crystal  symmetry  case  functional  remark  result
Rb2AgAuC4  Pmmm  (1+1) SL  LDA  -  calculated energy gap 2.30 eV
TaCoPtAl  Pmma  -  r2SCAN  doubtful: the average over energy may be far from the value at the Fermi level itself, and can even change the other way  density of states N(E) averaged over approximately E_F ± 0.4 eV 0.726 states/eV per atom
TaMoRh2  P4/mmm  (1+1) SL  PBEsol  -  density of states N(E) averaged over approximately E_F ± 0.4 eV 0.707 states/eV per atom; Voigt–Reuss–Hill shear modulus 121.3 GPa; E_VRH 317.8 GPa; stiffness matrix element C11 506.9 GPa; stiffness matrix element C12 126.0 GPa; stiffness matrix element C13 193.3 GPa
MgHfZrIn  Pmmm  2 + 2 superlattice  HSE06  -  volume 21.6 A^3/atom
SbInO3  R3c  -  r2SCAN  -  volume 15.8 A^3/atom
ordered Pd2Al1.5Ga1.5  P2/c  (2+2) SL  PBEsol  -  enthalpy of formation -0.67 eV per atom
Ge4SeSTe2  Pm  (2+2) SL  HSE06  -  median of the optical transition energies 2.913 eV
MoWFe2Pt4  P4/mmm  1 + 1 superlattice  AM05  doubtful: it includes the strain energy of another functional's geometry  enthalpy of formation -0.25 eV per atom